Computed values

crystal & system & method & remark & ¹⁷O quadrupole coupling constant (C_Q) [MHz] \\
\hline
amorphous InGaZnO$_{4}$ & O atom (bonded to 1 In, 1 Ga and 2 Zn; 2.68 Å from the defect) at interstitial H (charge +1; as a hydroxyl; nearest metals Zn at 2.3 Å, In at 2.5 Å, Zn at 2.6 Å, Ga at 2.6 Å and Zn at 2.8 Å) & LAK on r2SCAN geometries & such values missed their lab check; a learned potential made the glass & 1.20 \\